DFT results

- Sr5Ca6La intermetallic (Immm): DFT (r2SCAN) La 5d PDOS per atom integrated over occupied states 3.1, band center ε_5d − EF of occupied La states -0.64 eV, La 4f PDOS per atom integrated over occupied states 0.028
- Mg5Rh4Ga2 intermetallic (P-1): DFT (r2SCAN) Rh 4d PDOS per atom integrated over occupied states 8.7, band center ε_4d − EF of occupied Rh states -2.26 eV, Ga 4s PDOS per atom integrated over occupied states 1.2, band center ε_4s − EF of occupied Ga states -7.10 eV, Ga 4p PDOS per atom integrated over occupied states 2.4, band center ε_4p − EF of occupied Ga states -3.71 eV
- Bi2InO6 (P321): DFT (r2SCAN) Bi 6s PDOS per atom integrated over occupied states 1.2, band center ε_6s − EF of occupied Bi states -9.50 eV, Bi 6p PDOS per atom integrated over occupied states 1.1, band center ε_6p − EF of occupied Bi states -4.82 eV, In 5s PDOS per atom integrated over occupied states 0.5, band center ε_5s − EF of occupied In states -5.72 eV
- Ag5Au2Bi intermetallic (Immm): DFT (r2SCAN) Bi 6p PDOS per atom integrated over occupied states 3.4, band center ε_6p − EF of occupied Bi states -3.50 eV
- Hf6Pd7Al16 intermetallic (Fm-3m): DFT (r2SCAN) Hf 5d PDOS per atom integrated over occupied states 3.1, band center ε_5d − EF of occupied Hf states -1.95 eV, Pd 4d PDOS per atom integrated over occupied states 9.3, band center ε_4d − EF of occupied Pd states -4.61 eV, Al 3p PDOS per atom integrated over occupied states 2.3, band center ε_3p − EF of occupied Al states -3.95 eV
- Au4InSn2Bi (I4/mmm): DFT (r2SCAN) Au 5d PDOS per atom integrated over occupied states 9.6, band center ε_5d − EF of occupied Au states -4.78 eV, In 5s PDOS per atom integrated over occupied states 1.5, band center ε_5s − EF of occupied In states -5.16 eV, In 5p PDOS per atom integrated over occupied states 1.9, band center ε_5p − EF of occupied In states -3.73 eV
- La3Pd2Cu4 intermetallic (C2/m): DFT (r2SCAN) Cu 3d PDOS per atom integrated over occupied states 9.7, band center ε_3d − EF of occupied Cu states -3.07 eV
- ZrTaRh2 intermetallic (Amm2): DFT (r2SCAN) Zr 4d PDOS per atom integrated over occupied states 2.9, band center ε_4d − EF of occupied Zr states -2.78 eV, Ta 5d PDOS per atom integrated over occupied states 3.8, band center ε_5d − EF of occupied Ta states -2.70 eV, Rh 4d PDOS per atom integrated over occupied states 8.2, band center ε_4d − EF of occupied Rh states -3.26 eV
- K4As2O7 (C2/c): DFT (r2SCAN) O 2p PDOS per atom integrated over occupied states 5.1, DOS-weighted average of E − E_VBM over occupied O 2p states -1.58 eV
- HfMoAl intermetallic (Imma): DFT (r2SCAN) Hf 5d PDOS per atom integrated over occupied states 2.9, band center ε_5d − EF of occupied Hf states -1.85 eV, Mo 4d PDOS per atom integrated over occupied states 5.4, band center ε_4d − EF of occupied Mo states -2.17 eV, Al 3p PDOS per atom integrated over occupied states 2.3, band center ε_3p − EF of occupied Al states -3.07 eV
- Ca3S2Cl2 (C2/m): r2SCAN+rVV10 S 3p PDOS per atom integrated over occupied states 5.4, DOS-weighted average of E − E_VBM over occupied S 3p states -0.81 eV, Cl 3p PDOS per atom integrated over occupied states 5.8, DOS-weighted average of E − E_VBM over occupied Cl 3p states -3.03 eV
- TlCaAcCl6 (thallium calcium actinium chloride) (P-31c): r2SCAN+rVV10 Cl 3p PDOS per atom integrated over occupied states 5.5, DOS-weighted average of E − E_VBM over occupied Cl 3p states -1.79 eV